With r2SCAN+U and HSE06, we obtain for Mn2FeTaO6 (R3) a strongest IR peak position of 343 cm⁻¹, an IR intensity of the most intense mode of 3179 km/mol, an infrared intensity sum of 11274 km/mol and a max. polar LO freq. of 789 cm⁻¹.